Calculations on Y2NBi (P4/nmm) with vdW-DF-C09 (remark: doubtful: it includes the strain energy of another functional's geometry) yield a heat of formation of -1.56 eV per atom.